DFT results

glassy InGaZnO4, O atom (neighbours Ga at 1.89 Å (which has 4 O), Zn at 2.00 Å (4 O), Zn at 2.12 Å (4 O), Zn at 2.13 Å (4 O); 2.41 Å from the defect) at an O vacancy (charge 0; the missing O was bonded to 1 In and 3 Zn; nearest metals In at 1.5 Å, Zn at 2.0 Å, Zn at 2.1 Å, Zn at 2.2 Å and Ga at 3.9 Å) by r2SCAN ΔSCF (remark: not checked against measurements; a learned potential made the glass) => core-level O 1s binding-energy shift (relative to its element's mean in the defect-free film) 0.61 eV
bare Si(100), with buckled dimers (p(2×2)), O atom (bonded to C) of intact adsorbed CO2, coverage 0.85 per nm² by HSE06 ΔSCF on r2SCAN+rVV10 geometries (remark: not checked against measurements; less sure, as electrons probably drifted into a level that the hole pulls down) => core-level O 1s binding-energy shift (relative to O bonded to C in gaseous CO2) -5.38 eV
amorphous indium gallium zinc oxide with an atomic ratio of In:Ga:Zn = 3:1:2, O atom (neighbours Ga at 1.81 Å (which has 4 O), Zn at 1.90 Å (5 O), In at 2.23 Å (6 O); 3.4 Å from the defect) at an O vacancy (charge 0; the missing O was bonded to 2 In and 1 Ga; nearest metals In at 1.7 Å, In at 2.3 Å, Ga at 2.4 Å, Ga at 3.1 Å and Zn at 3.5 Å) by LAK ΔSCF on r2SCAN geometries (remark: not checked against measurements; a learned potential made the glass; it may ionize in a larger cell) => core-level O 1s binding-energy shift (relative to its element's mean in the defect-free film) -0.53 eV
zinc-blende SiGe in F-43m, B on Si's site next to interstitial O, an ordered alloy, charge -1, atom: O with 1 Si at 1.60 Å and 1 Ge at 1.81 Å, part of the defect by r2SCAN ΔSCF (remark: such values missed their lab check; one k-point can split like atoms by about 0.3 eV) => core-level O 1s binding-energy shift (relative to interstitial O at charge 0) -0.37 eV, initial-state part of the O 1s shift (relative to interstitial O at charge 0) -0.38 eV, final-state (screening) part of the O 1s shift (relative to interstitial O at charge 0) 0.01 eV
a-SiO2 (4.1 OH/nm²), O atom (in a molecule with no bond to the surface; bonded to C; accepting an H bond from O) of intact adsorbed EtCOOH, at a coverage of 0.69/nm² by PBEsol ΔSCF on r2SCAN+rVV10 geometries (remark: not checked against measurements; one small patch, and a learned potential made the glass; the surface is metastable, as it has a lower form) => core-level O 1s binding-energy shift (relative to O bonded to C in gaseous EtCOOH) -0.42 eV
HfZrO4 in Pc, interstitial H next to interstitial O, polar orthorhombic phase, Hf and Zr in alternate (001) planes, charge -3, atom: O with 3 Zr at 2.06 to 2.83 Å, 1 Hf at 2.08 Å and 5 O at 2.31 to 2.61 Å, part of the defect by PBEsol ΔSCF on r2SCAN geometries (remark: such values missed their lab check) => core-level O 1s binding-energy shift (relative to the mean over O's sites in the perfect crystal) -1.06 eV
HfO2 on (001) Si with a nitrided SiO2 IL, O atom (bonded to 2 Hf at 1.93 to 1.94 Å with an angle of 128°; 5.1 Å into the amorphous HfO2 from the SiO2/HfO2 interface nearest the channel's upper face) in a stack by r2SCAN ΔSCF on HSE06 geometries (remark: atoms' shifts narrowly missed their lab check; one small model of the interface; includes this model's interface dipole) => core-level O 1s binding-energy shift (relative to the mean line inside the amorphous SiO2 on the channel's upper face) -1.90 eV
hydroxylated m-HfO2(-111) with terminal and bridging OH coverages of 2.3 and 2.3 nm⁻², O atom (in HMoO3; bonded to Mo, and to Hf of the surface; one of 2 alike) of the adsorbed product of the step O-MoO2Cl* + H2O → O-MoO2(OH)* + HCl (earlier: MoO2Cl2 binds at O-H and loses Cl as HCl), at a coverage of 0.76/nm² by HSE06 ΔSCF on r2SCAN+rVV10 geometries (remark: not checked against measurements; the product may have lower forms) => core-level O 1s binding-energy shift (relative to O bonded to Mo in gaseous MoO2Cl2) -2.51 eV
amorphous Al2O3 between TiN(001) electrodes with 5.2 more O per nm², O atom (bonded to 2 Al at 1.82 to 2.02 Å and 1 Ti at 1.86 Å; bonded to the added Al; 2.0 Å into the amorphous Al2O3 from the electrode's outer plane) at Al on Ti's site (2.0 Å into the amorphous Al2O3 from the electrode's outer plane) in a stack by r2SCAN ΔSCF (remark: atoms' shifts narrowly missed their lab check; one small model of the interface; the stack has a lower, rebuilt form; includes a wider rearrangement of the stack; atoms move off their sites) => core-level O 1s binding-energy shift (relative to the same atom without the defect) 0.98 eV
SiO2 film on the Si(111) substrate, O atom (bonded to 2 Si at 1.60 Å with an angle of 134°; 3.0 Å from the defect's centre; 5.2 Å into the amorphous SiO2 from the interface) at interstitial H (charge -1; 6.0 Å into the amorphous SiO2 from the interface) in a stack by PBEsol ΔSCF on HSE06 geometries (remark: atoms' shifts narrowly missed their lab check; one small model of the interface) => core-level O 1s binding-energy shift (relative to the mean line inside the amorphous SiO2 without the defect) -0.79 eV, initial-state part of the O 1s shift (relative to the mean line inside the amorphous SiO2 without the defect) -0.76 eV, final-state (screening) part of the O 1s shift (relative to the mean line inside the amorphous SiO2 without the defect) -0.03 eV
wurtzite ZnO in P63mc, F on O's site next to Na on Zn's site, charge 0, atom: O with 3 Zn at 1.91 to 1.92 Å and 1 Na at 2.16 Å, 2.2 Å from the defect by r2SCAN ΔSCF (remark: such values missed their lab check) => core-level O 1s binding-energy shift (relative to the perfect crystal) -0.72 eV, initial-state part of the O 1s shift (relative to the perfect crystal) -0.87 eV, final-state (screening) part of the O 1s shift (relative to the perfect crystal) 0.15 eV
tetragonal GeO2, hafnium dopant on a germanium site (Hf_Ge), charge 0, atom: O with 2 Ge at 1.86 to 1.87 Å and 1 Hf at 2.03 Å, 2.0 Å from the defect by PBEsol ΔSCF on r2SCAN geometries (remark: such values missed their lab check) => core-level O 1s binding-energy shift (relative to the perfect crystal) -0.28 eV
a-Al2O3/a-InGa3Zn2O8 stack, O atom (bonded to 1 H at 0.99 Å, 1 Al at 1.83 Å and 1 Ga at 1.96 Å; bonded to the added H; at the interface) at an O vacancy with added 2 H (charge +4; 0.7 Å into the amorphous InGa3Zn2O8 from the interface) in a stack by HSE06 ΔSCF (remark: atoms' shifts narrowly missed their lab check; one small model of the interface; includes a wider rearrangement of the stack; the passivant doesn't stay bonded at the defect) => core-level O 1s binding-energy shift (relative to the mean line inside the amorphous InGa3Zn2O8 without the defect) 2.71 eV
amorphous indium gallium zinc oxide with an atomic ratio of In:Ga:Zn = 1:2:1, O atom (of a hydroxyl; neighbours Ga at 1.87 Å (which has 4 O), In at 2.21 Å (6 O), Zn at 2.30 Å (5 O); H at 0.977 Å; 0.98 Å from the defect) at interstitial H (charge +1; as a hydroxyl; nearest metals Ga at 2.4 Å, Zn at 2.7 Å, In at 2.7 Å, Ga at 2.8 Å and In at 3.0 Å) by r2SCAN ΔSCF (remark: a learned potential made the glass; without the cell's charged background, about 0.2 eV higher per unit of positive charge) => core-level O 1s binding-energy shift (relative to its element's mean in the defect-free film) 2.34 eV
glassy Ga2O3, O atom (neighbours Ga at 1.97 Å (which has 4 O), Ga at 2.00 Å (5 O), Ga at 2.03 Å (5 O), Ga at 2.24 Å (5 O)), quenched sample no. 2, free of defects by r2SCAN ΔSCF (remark: not checked against measurements; a learned potential made the glass) => core-level O 1s binding-energy shift (relative to its element's mean in the defect-free film) 0.34 eV
rutile TiO2, oxygen vacancy (V_O), charge +2, atom: O with 3 Ti at 1.78 to 1.98 Å, 4.0 Å from the defect by PBEsol ΔSCF on r2SCAN geometries (remark: such values missed their lab check) => core-level O 1s binding-energy shift (relative to the perfect crystal) 0.58 eV
amorphous In-Ga-Zn oxide (In:Ga:Zn = 10:1:1), O atom (neighbours In at 2.02 Å (which has 5 O), In at 2.04 Å (5 O), In at 2.15 Å (4 O); 3.19 Å from the defect) at an O vacancy (charge 0; the missing O was bonded to 2 In and 1 Ga; nearest metals In at 1.7 Å, In at 1.8 Å, Ga at 2.2 Å, In at 3.6 Å and Zn at 3.8 Å) by HSE06 ΔSCF on r2SCAN geometries (remark: not checked against measurements; a learned potential made the glass; it may ionize in a larger cell) => core-level O 1s binding-energy shift (relative to its element's mean in the defect-free film) -0.56 eV
o-Hf0.5Zr0.5O2(100) on a-Al2O3, O atom (bonded to 2 Hf at 2.10 to 2.27 Å and 2 Zr at 2.13 to 2.26 Å; 5.4 Å into the orthorhombic Hf0.5Zr0.5O2 from the interface) in a stack by HSE06 ΔSCF (remark: atoms' shifts narrowly missed their lab check; one small model of the interface; the alloy is an ordered stand-in) => core-level O 1s binding-energy shift (relative to the mean line inside the orthorhombic Hf0.5Zr0.5O2) 0.22 eV
pristine (0001) facet of α-phase Al2O3, O atom (bonded to C and Ti, and to Al of the surface; one of 3 alike) of intact adsorbed Ti(OiPr)4, at a coverage of 0.73/nm² by PBEsol ΔSCF on r2SCAN+rVV10 geometries (remark: not checked against measurements) => core-level O 1s binding-energy shift (relative to O bonded to C and Ti in gaseous Ti(OiPr)4) 0.57 eV
hydroxylated h-La2O3(0001) with 10.0 OH nm⁻², surface O atom (bonded to H and 3 La, and to Hf of the adsorbate; donating an H bond to N; 0.1 Å below the adsorbate-free surface's top heavy atom) beside the adsorbed product of the step O-H* + Hf(NMe2)4 → O-Hf(NMe2)3* + HNMe2, at a coverage of 0.83/nm² by HSE06 ΔSCF on r2SCAN+rVV10 geometries (remark: its lab check passed, but had no case like this; one of several forms of this termination; the surface is metastable, as it has a lower form; the substrate's O line converged slowly; the product may have lower forms; a little less sure, as it converged slowly) => core-level O 1s binding-energy shift (relative to the substrate's own line) 2.16 eV
adsorbate-free Co (0001) facet, O atom (in ClMoO2; bonded to Mo) of reacted MoO2Cl2 (split into ClMoO2 (on Co) and Cl (on Co)), at a coverage of 1.19/nm² by RPBE ΔSCF on r2SCAN+rVV10 geometries (remark: not checked against measurements; other products may be lower) => core-level O 1s binding-energy shift (relative to O bonded to Mo in gaseous MoO2Cl2, after adding the adsorbate-free surface's work function) -3.64 eV
clean (110) surface of RuAl, O atom (in C6H15O3Si; bonded to C and Si, and to Al of the surface) of reacted Si(OEt)4 (split into C6H15O3Si (on Al and Ru) and C2H5O (on Al and Ru)), at a coverage of 1.00/nm² by r2SCAN ΔSCF on r2SCAN+rVV10 geometries (remark: not checked against measurements; other products may be lower) => core-level O 1s binding-energy shift (relative to O bonded to C and Si in gaseous Si(OEt)4, after adding the adsorbate-free surface's work function) -0.45 eV, initial-state part of the O 1s shift (relative to O bonded to C and Si in gaseous Si(OEt)4, after adding the adsorbate-free surface's work function) 2.04 eV, final-state (screening) part of the O 1s shift (relative to O bonded to C and Si in gaseous Si(OEt)4, after adding the adsorbate-free surface's work function) -2.49 eV
amorphous indium gallium zinc oxide with an atomic ratio of In:Ga:Zn = 1:1:2, O atom (of a hydroxyl; neighbours Zn at 1.95 Å (which has 4 O), Zn at 2.13 Å (4 O), In at 2.22 Å (6 O); H at 0.996 Å; 1.0 Å from the defect) at interstitial H (charge -1; as a hydroxyl; nearest metals Zn at 2.3 Å, Zn at 2.4 Å, In at 2.5 Å, Ga at 2.6 Å and Ga at 2.8 Å) by LAK ΔSCF on r2SCAN geometries (remark: a learned potential made the glass; it may ionize in a larger cell; metals trap two of the electrons, and in HSE06 such forms are almost never as stable as charge +1; without the cell's charged background, about 0.2 eV higher per unit of positive charge) => core-level O 1s binding-energy shift (relative to its element's mean in the defect-free film) 0.79 eV
a-HfO2/a-SiO2 stack, O atom (bonded to 3 Hf at 2.00 to 2.65 Å; 3.8 Å from the defect's centre; 4.2 Å into the amorphous HfO2 from the interface) at a regular Hf atom (as a self-trapping site) (charge -2; 2.0 Å into the amorphous HfO2 from the interface) in a stack by PBEsol ΔSCF on HSE06 geometries (remark: atoms' shifts narrowly missed their lab check; one small model of the interface; includes a wider rearrangement of the stack) => core-level O 1s binding-energy shift (relative to the mean line inside the amorphous HfO2 without the defect) -1.12 eV, initial-state part of the O 1s shift (relative to the mean line inside the amorphous HfO2 without the defect) -0.92 eV, final-state (screening) part of the O 1s shift (relative to the mean line inside the amorphous HfO2 without the defect) -0.20 eV